{"compound": "TaWMoP3", "space_group": "P3m1", "method": "PBEsol", "density of states N(E) averaged over approximately E_F ± 0.2 eV [states/eV per atom]": 0.430, "orientationally averaged unscreened plasma frequency [eV]": 4.560, "Drude plasma frequency for light polarized in the basal plane [eV]": 4.207, "Drude plasma energy ħω_p along the c axis [eV]": 5.195, "direction-averaged resistivity scaling figure of merit (ρ_0λ) [10⁻¹⁶ Ω m²]": 12.78, "bulk resistivity × MFP, basal plane [10⁻¹⁶ Ω m²]": 14.06}